formula & symmetry & method & result \\
\hline
Cu$_{2}$GeS$_{3}$ (copper germanium sulfide) & No. 36 & the study of doping limits (r2SCAN, against HSE06's band edges) & depth of the n-type pinning level below the bottom of the conduction band 0.03 eV \\
Zn8Se7S & F-43m & the study of doping limits (r2SCAN, against HSE06's band edges) & depth of the n-type pinning level below the bottom of the conduction band -0.12 eV; p-type doping limit above the VBM -0.45 eV \\
MoTeSe & No. 186 & the study of doping limits (r2SCAN+rVV10, against HSE06's band edges) & depth of the n-type pinning level below the bottom of the conduction band -0.89 eV \\
thoreaulite (SnTa$_{2}$O$_{6}$) & - & the study of doping limits (r2SCAN, against HSE06's band edges) & depth of the n-type pinning level below the bottom of the conduction band 0.84 eV \\
Cs$_{2}$ZnZrSe$_{4}$ & No. 70 & the study of doping limits (r2SCAN+rVV10, against HSE06's band edges) & depth of the n-type pinning level below the bottom of the conduction band 0.83 eV; p-type doping limit above the VBM 0.07 eV; max(n-type doping limit below CBM, p-type doping limit above VBM) 0.83 eV \\
Li4Mg2GeSi3Te4S8 & P1 & the study of doping limits (r2SCAN, against HSE06's band edges) & depth of the n-type pinning level below the bottom of the conduction band 0.85 eV; p-type doping limit above the VBM 0.89 eV; lower of the n-type and p-type doping limits 0.85 eV \\
CdIn$_{3}$GeN$_{5}$ & No. 4 & the study of doping limits (r2SCAN, against HSE06's band edges) & depth of the n-type pinning level below the bottom of the conduction band -1.77 eV; p-type doping limit above the VBM 2.14 eV \\
CuIn$_{3}$P$_{2}$Te$_{2}$ & No. 115 & the study of doping limits (r2SCAN+rVV10, against HSE06's band edges) & depth of the n-type pinning level below the bottom of the conduction band 0.10 eV; p-type doping limit above the VBM 0.06 eV \\
MgHg4Te5 & I-4m2 & the study of doping limits (r2SCAN+rVV10, against HSE06's band edges) & depth of the n-type pinning level below the bottom of the conduction band -0.42 eV; p-type doping limit above the VBM -0.12 eV; lower of the n-type and p-type doping limits -0.42 eV \\
YBi$_{15}$O$_{24}$ & No. 6 & the study of doping limits (r2SCAN, against HSE06's band edges) & depth of the n-type pinning level below the bottom of the conduction band 0.53 eV \\
MgIn$_{4}$ON$_{4}$ & No. 26 & the study of doping limits (r2SCAN+rVV10, against HSE06's band edges) & depth of the n-type pinning level below the bottom of the conduction band -1.64 eV; p-type doping limit above the VBM 0.35 eV \\
HgW$_{7}$Si$_{14}$N$_{28}$ & No. 174 & the study of doping limits (r2SCAN+rVV10, against HSE06's band edges) & depth of the n-type pinning level below the bottom of the conduction band -0.35 eV \\
ordered Ga$_{0.5}$Al$_{0.5}$N & No. 156 & the study of doping limits (r2SCAN, against HSE06's band edges) & depth of the n-type pinning level below the bottom of the conduction band -0.47 eV; p-type doping limit above the VBM 0.30 eV \\
Ge4Se3S & P63mc & the study of doping limits (r2SCAN+rVV10, against HSE06's band edges) & depth of the n-type pinning level below the bottom of the conduction band 0.55 eV; p-type doping limit above the VBM -1.26 eV \\
K$_{2}$ZnSiSe$_{4}$ & No. 121 & the study of doping limits (r2SCAN, against HSE06's band edges) & depth of the n-type pinning level below the bottom of the conduction band 1.72 eV \\
Tl$_{3}$In$_{5}$S$_{8}$ & No. 9 & the study of doping limits (r2SCAN, against HSE06's band edges) & depth of the n-type pinning level below the bottom of the conduction band 0.74 eV \\
Li$_{2}$Mg$_{3}$Ge$_{2}$Se$_{8}$ & No. 11 & the study of doping limits (r2SCAN, against HSE06's band edges) & depth of the n-type pinning level below the bottom of the conduction band 1.67 eV \\
Zn$_{2}$GeO$_{4}$ (zinc germanate) & No. 148 & the study of doping limits (r2SCAN, against HSE06's band edges) & depth of the n-type pinning level below the bottom of the conduction band -0.85 eV; p-type doping limit above the VBM 1.38 eV; lower of the n-type and p-type doping limits -0.85 eV \\
HfSe3 & P21/m & the study of doping limits (r2SCAN+rVV10, against HSE06's band edges) & depth of the n-type pinning level below the bottom of the conduction band -0.34 eV; p-type doping limit above the VBM -0.83 eV \\
Cu$_{2}$MgSiTeSe$_{3}$ & No. 8 & the study of doping limits (r2SCAN, against HSE06's band edges) & depth of the n-type pinning level below the bottom of the conduction band 1.21 eV; p-type doping limit above the VBM -0.15 eV \\
Ag2In2SiS6 & Cc & the study of doping limits (r2SCAN+rVV10, against HSE06's band edges) & depth of the n-type pinning level below the bottom of the conduction band 0.26 eV \\
ordered Mg$_{0.5}$Zn$_{0.5}$S & No. 115 & the study of doping limits (r2SCAN, against HSE06's band edges) & depth of the n-type pinning level below the bottom of the conduction band 0.02 eV; p-type doping limit above the VBM 0.19 eV \\
ordered Cd$_{0.8}$Zn$_{0.2}$O & No. 160 & the study of doping limits (r2SCAN, against HSE06's band edges) & depth of the n-type pinning level below the bottom of the conduction band -2.11 eV; p-type doping limit above the VBM 0.78 eV \\
Ga$_{7}$Se$_{10}$ & No. 155 & the study of doping limits (r2SCAN+rVV10, against HSE06's band edges) & depth of the n-type pinning level below the bottom of the conduction band 0.52 eV \\